Calculated properties

compound; space group; case; theory; result
Li₂HgTl; P4/mmm; -; r²SCAN+rVV10; bulk modulus K 37 GPa
CdZn2S3; Cc; temperature: 300; HSE06; lattice part of the thermal conductivity parallel to c at 300 K (Boltzmann transport theory, HSE06 hybrid DFT) 12.25 W/(m·K)
Zr₃S₄; Cmmm; -; r2SCAN; "average interband ε2 from 800 to 2500 nm 20.4; ⟨σ_abs⟩/V over the 700–1350 nm band for a small sphere in H₂O 5.3 μm² per μm³; ⟨σ_abs⟩/V over the 400–700 nm band for a small sphere in H₂O 40.3 μm² per μm³"
Mg₂HgTe₃; Cc; -; HSEsol; calculated energy gap 2.04 eV